Relaxed structures from a DFT study of the gas-phase silylation Ti(CH3)2Cp2 + Si2H6 → Ti(SiH3)(CH3)Cp2 + SiH3CH3

They can include metastable forms and fragments. Learned potentials proposed many of the starting structures.

A free molecule (11 C, 16 H, 1 Si and 1 Ti atoms, singlet), relaxed in ωB97X-D3(BJ):
29
pbc="F F F"
Ti 0.068 0.112 -0.144
C -1.74 1.192 -0.446
H -1.277 1.795 -1.266
H -2.622 0.697 -0.871
H -2.069 1.901 0.325
C 1.4 -1.039 -1.734
H 2.436 -0.75 -1.909
C 0.949 -1.967 -0.767
H 1.573 -2.529 -0.073
C -0.469 -2.045 -0.85
H -1.102 -2.752 -0.318
C -0.884 -1.149 -1.874
H -1.911 -0.977 -2.187
C 0.268 -0.525 -2.409
H 0.282 0.236 -3.19
C 2.067 1.282 0.175
H 2.794 1.375 -0.631
C 1.999 0.233 1.131
H 2.668 -0.624 1.187
C 0.913 0.5 2.006
H 0.629 -0.084 2.88
C 0.325 1.727 1.592
H -0.548 2.19 2.047
C 1.036 2.206 0.475
H 0.798 3.105 -0.095
Si -1.599 -0.852 1.441
H -1.083 -2.02 2.237
H -2.056 0.128 2.476
H -2.845 -1.366 0.794
